optB88-vdW//rev-vdW-DF2 predicts that AlH(CH3)2* dissociation into Al(CH3)2* and H* on Al-terminated Al3Ti(110) with 10.0 preadsorbed Cl atoms per nm² (periodic surface cell of 1.4 square nanometres) (remark: this method puts whole depositions too far uphill; the surface itself rearranges; an adsorbed state may be short-lived; the layer rearranges into a lower form than its reference; the layer has a lower arrangement that the search missed; may include a further rebuilding of the surface) has a ΔrE for separately adsorbed species of -0.39 eV. one-shot HSE06 on r2SCAN+rVV10 orbitals and geometries gives an isolated TiO2(101) slab of 6 cation layers cleaved from bulk anatase (I41/amd) (dopants in the second cation layer: 1 Zr for Ti in a bare 2×1 cell of 39 Å²) (remark: not checked against measurements; one-shot gaps come out too wide in this compound; the k-mesh can miss a band edge) an electron affinity (EA) at the face closest to the dopants of 4.31 eV, an E_vac − E_CBM at the far surface of 4.23 eV and a calculated band gap (counting any surface states) of 4.16 eV. RPBE on r2SCAN+rVV10 geometries gives a shorted capacitor of wurtzite Al0.67Sc0.33N (0001) between Mo(110) electrodes (8 cation planes thick, ordered alloy with zigzag chains of the rarer cation, bcc Mo strained to fit the film, single domain, with 1/3 O added for each outermost cation at its top interface, at the bottom electrode) (remark: the same calculation in r2SCAN+rVV10 missed its lab check; an interface reacted; includes any change in the interface's bonding) a change in electron barrier height on polarisation reversal (pointing away from the electrode minus towards it) of -0.41 eV. ωB97M-V//r2SCAN+rVV10 predicts that W(CO)6 on an initially clean (10-10) surface of GaN (undissociated, 1.01 molecules/nm²) (remark: not checked against measurements; at best metastable, as a reacted form is lower in r2SCAN+rVV10) has an electronic adsorption energy ΔE_ads, exothermic negative of -2.27 eV. optB88-vdW on rev-vdW-DF2 geometries gives an ordered monolayer of the phosphonic acid C11H23O3P (R-PO(OH)2 → RPO3H* + H*, R = undec-10-enyl, H* on a surface anion) on adsorbate-free monoclinic ZrO2(-111) surface (4.51 molecules/nm², 2 per cell) (remark: not checked against measurements; a proton has passed between the heads, so the equation gives their average form) a ΔE_rxn per molecule (vs uncoated surface + gas, negative if favourable) of -3.61 eV. optB88-vdW//rev-vdW-DF2 gives CH3O adsorbed on Ir(111) precovered with hexafluoroacetylacetonate at 1.9 per nm² (1.61 nm² cell, hfac: hexafluoroacetylacetonate) (remark: the same calculation in rev-vdW-DF2 missed its lab check on clean surfaces; the clean surface's cell may differ in width) a change in E_ads with respect to the pristine surface (positive = less strongly bound) of -0.11 eV. r2SCAN predicts that an O atom (bonded to 1 In and 3 Zn; 3.39 Å from the defect) at interstitial H (charge +1; as a hydroxyl; nearest metals In at 2.6 Å, In at 2.7 Å, In at 2.7 Å, Zn at 2.9 Å and Ga at 2.9 Å) in amorphous 5:1:6 indium-gallium-zinc oxide (remark: such values missed their lab check; a learned potential made the glass; includes a lasting rearrangement of the glass; the sign means little, as η is near 1) has a C_Q (e²qQ/h) of ¹⁷O of -2.09 MHz and a η (EFG) of 0.97. r2SCAN gives an O atom (bonded to 2 Ga and 2 Zn at 1.90 to 2.14 Å) in amorphous Ga-Zn oxide (Ga:Zn = 2:1) (defect-free, quenched sample 6) (remark: such values missed their lab check; a learned potential made the glass) a C_Q (e²qQ/h) of ¹⁷O of -2.40 MHz and a η (EFG) of 0.09. r2SCAN+rVV10//rev-vdW-DF2 gives the loss of one F atom from adsorbed Hf(NH$_{2}$)F$_{3}$ to the Hf/N-terminated HfN(100) surface, leaving Hf(NH$_{2}$)F$_{2}$* and F* (remark: the same calculation in rev-vdW-DF2 missed its lab check) an activation energy from the adsorbed reactant of 1.29 eV. optB88-vdW//rev-vdW-DF2 predicts that (CH3)2NNH2* → CH3N(CH2)NH2* + H* on acac-precovered Mo(110) (2.3 acac/nm²) (1.75 nm² cell, acac: acetylacetonate) (remark: the same calculation in rev-vdW-DF2 missed its lab check on clean surfaces' barriers; the layer has a lower arrangement that the search missed; the clean surface's cell may differ in width) has a transition-state energy relative to that on the clean surface, both referenced to the gas phase of 0.60 eV. r2SCAN predicts that a pair made of a Ga-for-Al substitution and the N self-interstitial in wurtzite aluminum nitride (charge state -3) has a QTAIM charge of a single Al atom 3.1 Å away from the defect centre of 2.40 e, a q_Bader(N) averaged over 4 atoms 3.5 Å from the defect center of -2.41 e and a QTAIM charge of a single Al atom 4.4 Å away from the defect centre of 2.41 e. r2SCAN predicts that an N vacancy near the interface of SiO2 on the polar faces of GaN (3.2 Å into the GaN from interface 2, the N face, (000-1), of GaN against SiO2, at a site bonded to 4 Ga) (remark: one site in one model; shallow levels aren't counted) has an equilibrium trap charge state with the Fermi level at Ev of GaN of 3 e and a q (EF at GaN CBM) of -1 e. r2SCAN predicts that an In atom (bonded to 6 O at 2.07 to 2.47 Å) in amorphous In-Ga-O with In:Ga = 2:1 (no defects, quench #7) (remark: such values missed their lab check, which had only other elements; a learned potential made the glass; the sign means little, as η is near 1) has a quadrupole coupling constant C_Q of ¹¹⁵In of 245 MHz and a η (EFG) of 0.94. RPBE on r2SCAN geometries predicts that amorphous ZrB2 with one Zr atom replaced by Zn (mean across local environments, one per site) (remark: not checked against measurements; a learned potential made the glass; some hops differ from the host atom's; only 1 site gave a value; sites were chosen for an easy hop of the host's atom) has a ΔEa vs Zr self-diffusion, vacancy hop (barrier difference − binding) of -0.48 eV. r2SCAN+rVV10 gives a bilayer of GaSe-type Ga2SSe (S-Ga-Ga-Se from the bottom) on HfS2 sliding from AbC AccA to AbC BaaB stacking (bottom-up stacking notation, uppercase anions, strained into a commensurate 1×1 cell) (remark: not checked against measurements) an interlayer binding energy (in AbC AccA stacking) of 16.01 meV/Å², a sliding barrier per unit cell out of AbC AccA stacking of 18.22 meV per unit cell, a sliding energy barrier per unit area out of AbC AccA stacking of 1.583 meV/Å^2 and a sliding barrier per unit cell out of AbC BaaB stacking of 8.53 meV per unit cell. DD-PBE0 on HSE06 geometries gives a pair made of a Mg-for-Si substitution and a Sc-for-Si substitution in 4H-silicon carbide (space group P63mc) (S = 1 defect in 4H, Q = -1, occupying Si_h and Si_k, ~C1 symmetry) (remark: such values missed their lab check; the ground state is unsure; not corrected for spin contamination; values under 150 MHz may be the supercell's) an electron spin dipole-dipole part of the fine-structure parameter D of -1531 MHz and an absolute value of the rhombic ZFS parameter E (spin-spin part) of 114 MHz. ωB97M-V/SMD//B3LYP-D4 gives the cleavage of the Sc–N bond by aqueous F⁻ in the Sc(OH)2(H2O)-NHSc(OH)2(H2O) cluster model of ScN (3 extra explicit H2O, [etchant] = 1 M, incoming ligand coordinates to the metal first) (remark: this method missed its lab check; includes the metal's uptake of water; the metal may hold too few waters; forms with a further bridge, which can be much lower, were left out) a reactant complex (RC) electronic energy relative to infinitely separated reactants of -154.3 kJ mol⁻¹ and an electronic energy ΔE of the product complex referenced to the free reactants of -226.0 kJ mol⁻¹. r2SCAN predicts that Ge at the Σ5 (001) twist grain boundary in fcc Cu (one solute atom per 0.64 nm²) (remark: only its sign was checked against measurements) has a Δ(2γ_int) per solute atom in the Rice-Wang model, solute at its most stable site on either fracture surface (negative = embrittling) of -0.47 eV and a change in work of separation per unit area (solute at its most stable site on either fracture surface) of -0.12 J m⁻². HSE06 predicts that a pair made of a substitutional Zn impurity and a Cr interstitial in diamond cubic silicon (charge 0, spin 2, about Cs symmetry, nucleus: Si with 4 Si at 2.33 to 2.36 Å, 4.88 Å from the atom with the most spin) (remark: the isotropic part lacks core polarization) has an isotropic HFCC of ²⁹Si of -9.28 MHz and a ²⁹Si anisotropic HFCC A_aniso (A∥ = A_iso + 2A_aniso) of -0.74 MHz. r2SCAN gives an O atom (bonded to 2 In and 2 Ga; 3.72 Å from the defect) at an O vacancy with one H 2.4 Å away (charge -1; as H on metal; the missing O was bonded to 1 In and 2 Ga; the metals nearest to the vacant site are Ga at 1.3 Å, In at 1.9 Å, Ga at 2.2 Å, Ga at 3.6 Å and In at 3.6 Å) in amorphous In-Ga-O with In:Ga = 1:1 (remark: not checked against measurements; a learned potential made the glass; metals trap two of the electrons, and in HSE06 such forms are almost never as stable as charge +1; without the cell's charged background, about 0.2 eV higher per unit of positive charge; with the core hole its sign may differ) an O 1s binding energy shift in the initial-state approximation, relative to the O mean in the pristine film of -0.39 eV and a change in the atom's initial-state O 1s binding energy on introducing the defect of 0.01 eV. optB88-vdW on rev-vdW-DF2 geometries gives an ordered monolayer of the phosphonic acid C11H25O3P (R-PO(OH)2 → RPO3H* + ½ H2, R = undecyl) on adsorbate-free Ta(110) surface (5.21 molecules/nm², 2 per cell) (remark: not checked against measurements; noisy by about 0.05 eV) a work function of the bare surface of 4.99 eV. ωB97X-D3(BJ) predicts that gaseous V(tBu)Cl3⁺ (triplet, rearranged, cation of: (tert-butyl)trichlorovanadium) has a ZPVE of 3.450 eV. r2SCAN+rVV10 predicts that ZB Al0.67Sc0.33N:Zn,O (8.33% of cations replaced by Zn, 8.33% of anions by O) (0 GPa, Al28Sc16Zn4N44O4 quasirandom supercell, single configuration) (remark: not checked against measurements) has a cell length a of 4.544 angstrom. HSE06 gives interstitial O near the interface of amorphous Hf0.5Zr0.5O2 on amorphous SiO2 (4.0 Å into the amorphous Hf0.5Zr0.5O2 from interface 1, bonded to 3 Hf + 1 O at charge +2, bonded to 1 Hf + 1 Si at charge -2) (remark: one site in one model; the defect moves or rebonds away from this site) a total spin magnetization in charge state 0 of 0.00 μB, a length of the shortest bond formed by the O atom, with Hf, charge state 0 of 2.078 angstrom and an IAO charge on the oxygen atom (q = 0) of -0.78 e. HSE06 predicts that an As vacancy near the interface of Al2O3 on In0.5Ga0.5As(110) (3.1 Å into the In0.5Ga0.5As from interface 1, the upper (110) face of In0.5Ga0.5As against Al2O3, at a site bonded to 2 Ga + 2 In) (remark: one site in one model; one charge is only metastable; not converged with the cell's size; this method missed its lab check; includes rebonding) has an optical (vertical) defect level for charge +2 → +1, referenced to the valence band edge of In0.5Ga0.5As of 0.36 eV, a Franck-Condon shift in the final state of the +2 → +1 charge transition of 0.68 eV and a ΔQ between the relaxed geometries of charge states +2 and +1 of 30.0 amu^½ Å. PBEsol gives RuO2 (space group P42/mnm) (rutile-type structure, in shear on (010) along [001], other stresses relaxed) (remark: past the first instability in r2SCAN) a shear stress (true) at 26.1% applied shear strain of 28.0 GPa. detailed balance with unit sticking on r2SCAN+rVV10//rev-vdW-DF2 gives Co(Me-amd)2 adsorbed on Co/Si-terminated CoSi2(110) (Me-amd: N,N'-dimethylacetamidinate) (remark: the same calculation in rev-vdW-DF2 missed its lab check on binding energies; may be bound too weakly, as this method favours another spin) a common logarithm of the desorption rate coefficient k_des in s⁻¹ at 200 °C of -14.6, a common logarithm of the desorption rate coefficient k_des in s⁻¹ at 300 °C of -7.7 and a common logarithm of the desorption rate coefficient k_des in s⁻¹ at 400 °C of -2.9. rev-vdW-DF2 predicts that RhCl3 adsorbed on Al/Rh-terminated RhAl(110) precovered with 15.8 Rh per nm² (1.01 nm² cell) (remark: this method missed its lab check on clean surfaces; the surface itself rearranges; it may split as it lands) has an adsorbate binding energy (negative = attractive) of -5.28 eV. optB88-vdW on rev-vdW-DF2 geometries predicts that an ordered monolayer of the thiol C12H26S (R-SH → RS* + ½ H2, R = dodecyl) on bare Ru(10-10) (remark: not checked against measurements; a small difference, which magnifies errors) has a ΔE_rxn per additional molecule for a coverage change from 3.49 to 4.36 nm⁻² (exothermic if negative) of -4.2 eV. r2SCAN+rVV10 predicts that a top Ti atom (originally bonded to 5 O) carrying 2 SCH3 (the surface has 2 H on its O atoms) on bare rutile TiO2(110) (1.15 nm² cell) (remark: a state may be metastable; sensitive to the slab's thickness) has a Bader charge q of the titanium atom of 2.19 e, a total Bader charge of the ligands of -0.82 e, a displacement of the Ti atom away from the surface of 0.59 angstrom, a shortest bond distance from the Ti atom to the surface of 1.97 angstrom and a no. of Ti-surface bonds left of 5. HSE06 on r2SCAN+rVV10 geometries gives O-deficient monoclinic Hf0.5Zr0.5O2 (P21/c) with 3.12% of O sites vacant and uncompensated (in-plane lattice fixed to the polar phase's (001) plane at -2% biaxial strain, most stable orientation of this phase, one Hf16Zr16O62 special quasirandom structure) (remark: not checked against measurements) an offset of the highest occupied level from that of the polar Pca2_1 film, aligned at the anions of 0.50 eV and a conduction-band-minimum shift from the polar Pca21 film's value, anion-aligned of -0.12 eV. HSE06-D3//r2SCAN+rVV10 gives CF4 on a free-standing WSe2 monolayer (undissociated, 0.66 molecules/nm²) (remark: not checked against measurements) an electronic adsorption energy ΔE_ads, exothermic negative of -0.18 eV.